First-principles data

| formula | space group | theory | formation energy per atom [eV per atom] |
|---|---|---|---|
| Cs2BaSrF6 | Fm-3m | MS1 | -3.40 |
| MgZn2Te3 | P3m1 | r2SCAN | -0.71 |
| ordered Si0.2Ge0.8 | R3m, No. 160 | PBEsol | 0.01 |
| GaAgCdSe2S | P1, No. 1 | PET-OMat-S (machine-learned potential) | -0.51 |